First-principles data

1. Ba2O6SnTi in Fm-3m: DFT (PBE) (remark: doubtful: it includes the strain energy of another functional's geometry) energy of mixing from BaTiO3 and BaSnO3 in the R3m structure -4.860 meV/atom